crystal  space group  theory  density of states within about 0.2 eV of the Fermi level [states/eV per atom]
Si<sub>2</sub>TiV  #11  GGA-PBEsol  0.682
AsN<sub>2</sub>V<sub>6</sub>  #149  LDA  0.756